## rhombohedral Sb [R-3m], -1.5% biaxial strain in the (10-10) plane
r2SCAN+SOC results
density of electronic states g(E) within roughly 0.2 eV on either side of the Fermi level: 0.056 states/eV per atom

## tetragonal Y2Zr2GeSi [#99]
r2SCAN results
density of electronic states g(E) within roughly 0.2 eV on either side of the Fermi level: 0.718 states/eV per atom
direction-averaged Drude plasma frequency: 2.815 eV
Drude plasma energy ħω_p along the c axis: 1.800 eV
orientation-averaged ρλ product: 20.86 10⁻¹⁶ Ω m²
basal-plane ρλ: 16.51 10⁻¹⁶ Ω m²
product of resistivity and electron mean free path along the c direction: 44.03 10⁻¹⁶ Ω m²

## rhombohedral WV2TaC4 (tungsten vanadium tantalum carbide) [#160]
r2SCAN results
density of electronic states g(E) within roughly 0.2 eV on either side of the Fermi level: 0.408 states/eV per atom

## hexagonal Ti-Ir-Ni-Al compound Ti3Ir2NiAl3 [#189], (0001)-plane biaxial strain: +4.5%, cell clamped out of plane
LDA results
density of electronic states g(E) within roughly 0.2 eV on either side of the Fermi level: 0.518 states/eV per atom
strain energy: 73.61 meV atom⁻¹
mean in-plane stress (negative in compression): 16.59 GPa

## orthorhombic Hf2Mo2CN2 [#44], at the lattice parameters of Hf2Nb2CN2
r2SCAN results
density of electronic states g(E) within roughly 0.2 eV on either side of the Fermi level: 0.459 states/eV per atom

## CuAl7 [Fm-3m]
r2SCAN+SOC results
density of electronic states g(E) within roughly 0.2 eV on either side of the Fermi level: 0.285 states/eV per atom

## trigonal Y-Pd-In compound Y3PdIn2 [#164]
HSE06 results
density of electronic states g(E) within roughly 0.2 eV on either side of the Fermi level: 0.498 states/eV per atom

## tetragonal Co-Cu-Al compound Co3CuAl2 [#99], (001) in-plane biaxial strain of +3%
HSE06 results
density of electronic states g(E) within roughly 0.2 eV on either side of the Fermi level: 0.280 states/eV per atom
spin polarization ratio near the Fermi energy: -19.64 %
max. atomic spin moment ms: 1.861 μB
strain energy: 6.315 meV atom⁻¹
mean in-plane stress (negative in compression): 3.815 GPa